First-principles data

Within r²SCAN+rVV10, LuLaTe3 (space group P4/mmm, tetragonal) is found to have a density of 7.05 g/cm³, an energy above the lowest-energy combination of other phases of 136 meV/atom, an atomization energy per atom of 4.85 eV atom⁻¹ and a density of states at the Fermi energy of 0.08 per eV per atom.

MoCaO3 (space group Pbcm, orthorhombic) (bands: r2scan, kelvin: 600) was studied in r²SCAN+DMFT on the frontier bands at 600 K, where its instantaneous on-site magnetic moment along a single axis from dynamical mean-field theory applied to the frontier bands equals 1.58 Bohr magnetons.

Mn2F7 (space group Cmmm, orthorhombic) was studied in r²SCAN+U fit to orders, where its width of the magnon spectrum from mapping the energies of magnetic orders onto a spin model equals 80 meV, its Weiss constant from a fit to ordered spin states equals 226 K, its spin-wave velocity (total-energy mapping) equals 4.2 km s⁻¹ and its mean-field Néel temperature T_N from energy mapping equals 274 K.

Within DFT (r2SCAN), Au2Ga2SiO4 (space group P1) is found to have a mean atomic volume of 14.2 Å3/atom.

Within DFT (PBEsol), Pd3CoS(10-11) surface (space group R-3c, rhombohedral) is found to have a surface energy γ of 1.21 J/m2.

Within DFT (r2SCAN), GaPt4Fe7 (space group Pmmm, orthorhombic) is found to have a magnetization M of 1.84 Bohr magnetons per atom.

AlCo4La2 (space group P-6m2, hexagonal) was studied in DFT (r2SCAN), where its density equals 7.15 g/cm³, its atomization energy per atom equals 4.37 eV atom⁻¹ and its density of states at the Fermi energy equals 0.69 per eV per atom.

CrAlGeSe5 (space group P21/c, monoclinic) was studied in r²SCAN+rVV10, where its ΔE_f equals -0.68 eV atom⁻¹.

Pd2CoSr2Si (space group C2/m, monoclinic) was studied in DFT (r2SCAN), where its shear modulus equals 28 GPa and its E-modulus equals 75 GPa.

Al4Fe (space group Pmmn, orthorhombic) (non-spin-polarized) was studied in DFT (r2SCAN), where its mean atomic volume equals 15.0 Å3/atom.

Ag4KRbTe3 (space group C2/m, monoclinic) was studied in r²SCAN+rVV10, where its K_0 equals 28 GPa.

Within DFT (r2SCAN), Ir6Ho2B (space group Fm-3m, cubic) is found to have a ΔE_f of -0.78 eV atom⁻¹.

Within DFT (r2SCAN), Al5InFe6Ba6Li12As16P2 (space group Pmm2, orthorhombic) is found to have a density of 4.65 g/cm³, an energy above the lowest-energy combination of other phases of 16 meV/atom, an atomization energy per atom of 3.59 eV atom⁻¹ and a density of states at the Fermi energy of 0.02 per eV per atom.

Within DFT (r2SCAN), Be2IrV (space group Fm-3m, cubic) is found to have a density of 9.88 g/cm³, an atomization energy per atom of 5.25 eV atom⁻¹ and a density of states at the Fermi energy of 0.857 per eV per atom.

Within DFT (r2SCAN), In2Ge3N4 (space group P-3m1, trigonal) is found to have a ΔE_f of 0.44 eV atom⁻¹.

VBN2 (space group R3m, rhombohedral) was studied in DFT (r2SCAN), where its density equals 5.05 g/cm³, its energy above the lowest-energy combination of other phases equals 431 meV/atom and its atomization energy per atom equals 6.05 eV atom⁻¹.